Simulation summary

| compound | symmetry | method | result |
|---|---|---|---|
| lithium magnesium neptunium oxide (LiMg₂NpO₆) | R3 | HSE06 | calculated E_gap 3.05 eV |
| sodium thallium sulfide (NaTlS₂) | R-3m | r²SCAN shifted to the HSE06 gap | calculated absorption onset relative to the band gap 0.69 eV; photon energy hν at the 10 per micron onset of direct absorption 2.80 eV; direct optical absorption coefficient α at λ = 589 nm 0.68 per μm; ideal PCE at 0.5 μm absorber thickness (direct transitions only) 14.5 % |
| C4H8BF4N5 | P-1 | r²SCAN + spin-orbit coupling | spin splitting of the valence band 0.00 meV; valence-band spin-splitting coefficient α 0.00 eV Å; spin-orbit-induced spin splitting in the conduction band 0.00 meV; SOC-induced spin-splitting parameter α (conduction band) 0.00 eV Å |
| silver palladium fluoride (Ag₄PdF₇) | P1 | r²SCAN | 4d orbital population per Ag atom (occupied states) 9.8; DOS-weighted average of E − E_VBM over occupied Ag 4d states -1.49 eV; 4d orbital population per Pd atom (occupied states) 8.3; DOS-weighted average of E − E_VBM over occupied Pd 4d states -2.07 eV; 2p orbital population per F atom (occupied states) 5.7; DOS-weighted average of E − E_VBM over occupied F 2p states -4.13 eV |